First-principles data

Formula, Case, Theory, Remark, Result
NH2 on γ-phase TiAl(110) with Al termination, cell cross-section 1.37 nm^2, rev-vdW-DF2, not checked against measurements, "average formation energy per adsorbate with respect to NH3 and H2 gases, 0.7 adsorbates/nm² -1.01 eV; average formation energy per adsorbate with respect to NH3 and H2 gases, 2.9 adsorbates/nm² -0.91 eV; average formation energy per adsorbate with respect to NH3 and H2 gases, 4.4 adsorbates/nm² -0.86 eV; average formation energy per adsorbate with respect to NH3 and H2 gases, 10.2 adsorbates/nm² -0.70 eV"
an adlayer of Cp on Mo(321), 1.67 nm² cell, RPBE//rev-vdW-DF2, not checked against measurements, "average formation energy per adsorbate with respect to CH4 and H2 gases, 4.2 adsorbates/nm² 6.25 eV"
"OH(ads) on θ-phase CuAl2(001), Al termination", cell cross-section 1.46 nm^2, r²SCAN+rVV10//rev-vdW-DF2, not checked against measurements; the surface itself rearranges, "average formation energy per adsorbate with respect to H2O and H2 gases, 10.9 adsorbates/nm² -1.72 eV"
"I-adsorbed PtSi(011) (Si termination, axis order b < a < c)", cell cross-section 1.58 nm^2, RPBE//rev-vdW-DF2, not checked against measurements; at best metastable in rev-vdW-DF2; lies above a mixture of thinner and denser layers in rev-vdW-DF2, "E_f per adsorbate at 8.2 nm⁻² (average, referenced to I2(g)) -0.42 eV"
atomic P overlayer on the Al-Ir co-terminated (110) face of IrAl, cell cross-section 1.02 nm^2, r²SCAN+rVV10//rev-vdW-DF2, not checked against measurements, "average formation energy per adsorbate with respect to PH3 and H2 gases, 13.7 adsorbates/nm² -0.72 eV; average formation energy per adsorbate with respect to PH3 and H2 gases, 15.6 adsorbates/nm² -0.61 eV"
"adsorbed layer of oxygen atoms on ScSi(010) (Sc/Si-terminated, unit cell with c < a < b)", cell cross-section 1.16 nm^2, r²SCAN+rVV10//rev-vdW-DF2, not checked against measurements; the surface itself rearranges; the program warned about an electronic state, "E_f per adsorbate at 14.6 nm⁻² (average, referenced to O2(g)) -4.42 eV"
"C2H5(ads) on CoAl(110), mixed Al–Co termination", cell cross-section 0.91 nm^2, r²SCAN+rVV10//rev-vdW-DF2, not checked against measurements; the slab's lower magnetic state isn't used, "average formation energy per adsorbate with respect to CH4 and H2 gases, 1.1 adsorbates/nm² 0.90 eV; average formation energy per adsorbate with respect to CH4 and H2 gases, 2.2 adsorbates/nm² 0.90 eV; average formation energy per adsorbate with respect to CH4 and H2 gases, 3.3 adsorbates/nm² 0.94 eV; average formation energy per adsorbate with respect to CH4 and H2 gases, 4.4 adsorbates/nm² 0.95 eV; average formation energy per adsorbate with respect to CH4 and H2 gases, 5.5 adsorbates/nm² 1.14 eV; average formation energy per adsorbate with respect to CH4 and H2 gases, 6.6 adsorbates/nm² 1.26 eV"
adlayer of hfac on Ir(111), "1.61 nm² cell, hfac: hexafluoroacetylacetonate", RPBE//rev-vdW-DF2, not checked against measurements; lies above a mixture of thinner and denser layers in rev-vdW-DF2, "⟨ΔEf⟩ per adsorbate at 1.2 nm⁻² vs. H2O(g), CH4(g), HF(g), H2(g) 11.94 eV"
OH adsorbed on Rh(111), cell cross-section 1.01 nm^2, RPBE//rev-vdW-DF2, lies above a mixture of thinner and denser layers in rev-vdW-DF2, "average formation energy per adsorbate with respect to H2O and H2 gases, 6.0 adsorbates/nm² 0.45 eV; average formation energy per adsorbate with respect to H2O and H2 gases, 9.9 adsorbates/nm² 0.50 eV; average formation energy per adsorbate with respect to H2O and H2 gases, 14.9 adsorbates/nm² 0.89 eV"
adlayer of atomic Ru on Ru/Si-terminated CsCl-type RuSi(110), cell cross-section 0.97 nm^2, RPBE//rev-vdW-DF2, not checked against measurements; lies above a mixture of thinner and denser layers in rev-vdW-DF2, mean formation energy per adsorbate under Ru-rich conditions (μ_Ru of the bulk solid) at 4.1 nm⁻² 1.41 eV; mean formation energy per adsorbate under Ru-rich conditions (μ_Ru of the bulk solid) at 6.2 nm⁻² 1.22 eV
CN adsorbed on Ru(10-15), cell cross-section 1.35 nm^2, r²SCAN+rVV10//rev-vdW-DF2, the surface itself rearranges, "coverage-dependent average formation energy per adsorbate, θ = 11.8 nm⁻², relative to CH4, NH3 and H2 in the gas phase 2.42 eV; coverage-dependent average formation energy per adsorbate, θ = 14.8 nm⁻², relative to CH4, NH3 and H2 in the gas phase 2.80 eV; coverage-dependent average formation energy per adsorbate, θ = 15.5 nm⁻², relative to CH4, NH3 and H2 in the gas phase 2.86 eV"
an adlayer of NH2 on Si-terminated TiSi(210) (axes b < c < a), 0.97 nm² cell, r²SCAN+rVV10//rev-vdW-DF2, not checked against measurements; lies above a mixture of thinner and denser layers in rev-vdW-DF2, "average formation energy per adsorbate with respect to NH3 and H2 gases, 10.3 adsorbates/nm² -0.30 eV"
an adlayer of Al(CH3) on Al-terminated Al3Ti(110), 1.4 nm² cell, r²SCAN+rVV10//rev-vdW-DF2, not checked against measurements; at best metastable in rev-vdW-DF2, "integral formation energy per adsorbate at 12.1 nm⁻², Al(s)/CH4(g)/H2(g) references 0.75 eV; integral formation energy per adsorbate at 12.9 nm⁻², Al(s)/CH4(g)/H2(g) references 0.87 eV"
adlayer of WCp on W(110), cell cross-section 1.78 nm^2, RPBE//rev-vdW-DF2, not checked against measurements; lies above a mixture of thinner and denser layers in rev-vdW-DF2, "integral formation energy per adsorbate at 1.1 nm⁻², W(s)/CH4(g)/H2(g) references 5.92 eV"
Cp adlayer on Al-terminated Al3Ta(110), cell cross-section 1.86 nm^2, r²SCAN+rVV10//rev-vdW-DF2, not checked against measurements, "average formation energy per adsorbate with respect to CH4 and H2 gases, 0.5 adsorbates/nm² 5.67 eV; average formation energy per adsorbate with respect to CH4 and H2 gases, 1.1 adsorbates/nm² 5.69 eV; average formation energy per adsorbate with respect to CH4 and H2 gases, 1.6 adsorbates/nm² 5.73 eV; average formation energy per adsorbate with respect to CH4 and H2 gases, 2.2 adsorbates/nm² 5.75 eV; average formation energy per adsorbate with respect to CH4 and H2 gases, 2.7 adsorbates/nm² 5.91 eV; average formation energy per adsorbate with respect to CH4 and H2 gases, 3.2 adsorbates/nm² 5.98 eV"
CH3O adlayer on the Si-terminated C54 TiSi2(111) surface, cell cross-section 1.36 nm^2, rev-vdW-DF2, "not checked against measurements; the surface itself rearranges; may be far too high, as forms that rebuild the surface were set aside", "coverage-dependent average formation energy per adsorbate, θ = 11.7 nm⁻², relative to CH4, H2O and H2 in the gas phase 0.38 eV"